Crystal & Space group & lab value & Method & Energy of formation [eV per atom] \\
\hline
In$_{2}$ThSe$_{3}$ & C2/m, #12 & - & r2SCAN+rVV10 & -1.13 \\
Be$_{2}$SiC$_{2}$ & Ibca, #73 & - & r2SCAN & -0.10 \\
Be$_{2}$SnSiAs$_{4}$ & I$\bar{4}$, #82 & - & r2SCAN+rVV10 & -0.26 \\
La$_{3}$Ru$_{2}$Sn$_{3}$ & C2/m, #12 & - & r2SCAN & -0.68 \\
RaBa$_{12}$O$_{6}$(O$_{2}$)$_{7}$ & I4/mmm, #139 & - & r2SCAN & -2.31 \\
BaCa$_{7}$Te$_{8}$F$_{48}$ & I4mm, #107 & - & r2SCAN0 & -2.92 \\
CsMg$_{4}$As$_{3}$ & P4/mmm, #123 & - & r2SCAN & -0.83 \\
BaHfAs2 & R-3m & - & r2SCAN+rVV10 & -1.29 \\
Rb$_{2}$Ni$_{9}$In$_{8}$Ga$_{3}$ & R$\bar{3}$m, #166 & - & r2SCAN+rVV10 & -0.22 \\
Cs3GeTe3 & C2/c & - & r2SCAN+rVV10 & -1.01 \\
TlSi$_{17}$Sb & P3m1, #156 & - & r2SCAN & 0.05 \\
Ti$_{2}$AgC & P2$_{1}$/m, #11 & - & r2SCAN & -0.55 \\
α-Zn$_{2}$V$_{2}$O$_{7}$ & - & - & r2SCAN+rVV10 & -2.26 \\
Sc$_{3}$AlTe$_{4}$Se$_{2}$ & I4$_{1}$/amd, #141 & - & r2SCAN+rVV10 & -1.33 \\
TaW$_{2}$B$_{2}$ & P4/mbm, #127 & - & r2SCAN & -0.40 \\
Mo$_{19}$N$_{27}$ & P31m, #157 & - & r2SCAN & -0.49 \\
Nb$_{2}$Si & P6$_{2}$22, #180 & - & r2SCAN & -0.63 \\
Mg6Cu6Be & R-3m & - & r2SCAN & -0.10 \\
Ni2SnTe2 & P63/mmc & - & r2SCAN & -0.27 \\
ZnSnP$_{2}$ & Pna2$_{1}$, #33 & ZnSnP2 (I-42d): formation enthalpy -86.6 kJ/mol & r2SCAN+rVV10 & -0.25 \\
Sc$_{4}$Zr$_{9}$S$_{24}$ & Cm, #8 & - & r2SCAN+rVV10 & -1.90 \\
orthorhombic NaCaBiMoO6 & Pna2_1 & - & r2SCAN & -2.24 \\
VFe$_{7}$Co$_{4}$ & Immm, #71 & - & r2SCAN & -0.16 \\
Sc$_{2}$HfTe$_{2}$ & I4/mmm, #139 & - & r2SCAN+rVV10 & -0.88 \\